Computed values

Sb3GaSe3STe2 [Cm, #8]
functional: r2SCAN+D3(BJ)
formation energy per atom: -0.27 eV per atom

ordered PbS0.8Se0.2 [C2/m, #12]
functional: revTPSS
remark: doubtful: it includes the strain energy of another functional's geometry
formation energy per atom: -0.56 eV per atom

Th3Si2 [P4/mbm, #127]
functional: r²SCAN
formation energy per atom: -0.69 eV per atom
experiment: formation enthalpy = -279.6 kJ/mol (298 K)

ordered Sc0.5Ga0.5N [P3m1, #156]
functional: r²SCAN
remark: doubtful: it includes the strain energy of another functional's geometry
formation energy per atom: -1.22 eV per atom

Al3GaSc2N6 [Cm, #8]
functional: GGA-PBE
remark: doubtful: it includes the strain energy of another functional's geometry
formation energy per atom: -1.17 eV per atom

PbSiGe2 [R3m, #160]
functional: GGA-PBE
formation energy per atom: 0.24 eV per atom

AlTiC2 [R-3m, #166]
functional: PET-OMAD-S (machine-learned potential)
formation energy per atom: -0.16 eV per atom

Hg6MgZnS6Se2 [Cm]
functional: r²SCAN
remark: doubtful
formation energy per atom: -0.45 eV per atom

ZnMg3SO3 [Amm2, #38]
functional: BLYP+D3
formation energy per atom: -2.22 eV per atom

ordered GeTe0.5Se0.5 [Pmc21, #26]
functional: rev-vdW-DF2
formation energy per atom: -0.14 eV per atom

4H-niobium diselenide [P-6m2, #187], sheet, 1 layer
functional: GGA-PBEsol
remark: doubtful: it includes the strain energy of another functional's geometry
formation energy per atom: -0.83 eV per atom

Sn4SiGe3O16 [Immm, #71]
functional: GGA-PBEsol
formation energy per atom: -1.80 eV per atom

Ga2InAs3 [Imm2, #44]
functional: GGA-PBE
formation energy per atom: -0.32 eV per atom

Re4KRbAs4 [C2/m, #12]
functional: PET-OMat-S (machine-learned potential)
remark: doubtful: it relaxed to a cell whose proportions differ from the given one's by over 8%
formation energy per atom: -0.07 eV per atom

barium selenite (BaSeO3) [P21/m, #11]
functional: MACE-MPA-0+D3(BJ) (machine-learned potential)
formation energy per atom: -2.13 eV per atom
experiment: formation enthalpy = -1040.6 kJ/mol (single crystal, 298 K)

zirconium germanate (ZrGeO4) [Cmmm, #65]
functional: GGA-PBE
formation energy per atom: -2.41 eV per atom